Calculated properties

compound & symmetry & case & theory & remark & result \\
\hline
Cr$_2$HfO$_8$ & Cmcm & (100) facet & HSE06, as a correction to r2SCAN+rVV10 & - & HSE06-calculated ionization energy (IE) 8.43 eV; hybrid-functional (HSE06) electron affinity at the most stable facet 6.28 eV \\
Dy6H8O3Cl4 & P3m1 & (0001) surface, against: GaAs & HSE06, as a correction to r2SCAN+rVV10 & from the mean of two unlike faces; 4f levels left out & HSE06-calculated ionization energy (IE) 6.03 eV; E$_{vac}$ − E$_C$ (HSE06) 4.05 eV \\
CdGa3As3Te & P63mc & (10-10) surface, against: TiO2 & HSE06, as a correction to r2SCAN & - & HSE06-calculated ionization energy (IE) 5.15 eV; E$_{vac}$ − E$_C$ (HSE06) 4.17 eV \\
Ag$_2$GeSeS$_2$ & Cmc2$_1$ & (100) facet & HSE06, as a correction to r2SCAN+rVV10 & - & HSE06-calculated ionization energy (IE) 6.06 eV; hybrid-functional (HSE06) electron affinity at the most stable facet 4.59 eV \\
LiAgF$_6$ & P$\bar{3}$1c & (0001) facet & HSE06, as a correction to r2SCAN+rVV10 & - & HSE06-calculated ionization energy (IE) 11.90 eV \\
In$_4$Al$_2$S$_9$ & Cmc2$_1$ & (010) facet, against: water & HSE06, as a correction to r2SCAN+rVV10 & - & HSE06-calculated ionization energy (IE) 7.28 eV; E$_{vac}$ − E$_C$ (HSE06) 4.61 eV \\
DyTiO$_3$Cl & C2/m & (001) facet & HSE06, as a correction to r2SCAN+rVV10 & 4f levels left out & HSE06-calculated ionization energy (IE) 8.47 eV \\
YRhO$_3$ & Pnma & (100) facet & HSE06, as a correction to r2SCAN+rVV10 & about 1.1 eV less on a face of like energy & HSE06-calculated ionization energy (IE) 5.67 eV; hybrid-functional (HSE06) electron affinity at the most stable facet 3.04 eV \\